First-principles data

According to RPBE//rev-vdW-DF2, CH3OH* → CH2OH* + H* on Cp-precovered Ru(0001) (1.9 Cp/nm²) (periodic surface cell of 1.59 square nanometres) has a reverse activation barrier from the separately adsorbed products of 0.81 eV. According to r2SCAN+rVV10//rev-vdW-DF2, the surface reaction H2(a) → 2 H(a) on molybdenum (321) precovered with 1.8 ethylbenzene (PhEt) molecules per square nanometre (1.67 nm² cell, PhEt: ethylbenzene) (remark: the same calculation in rev-vdW-DF2 missed its lab check on clean surfaces' barriers) has a reverse activation barrier from the separately adsorbed products of 1.31 eV and an energy of the transition state relative to the gas-phase reactant of -0.43 eV.